We ran RPBE on fcc Cu Σ5 (310)[001] symmetric tilt GB with C on an interstitial site (coverage of 1 C per 0.20 nm² of grain boundary, strained in tension perpendicular to the boundary at 0 K without Poisson contraction, 40-site bicrystal supercell with a smallest lateral dimension of 3.6 Å and boundaries separated by 12 Å) (remark: not checked against measurements; too small to tell from the scatter between runs) and found that its change in ideal tensile strength (ITS) with respect to the undoped grain boundary is -8.2 %.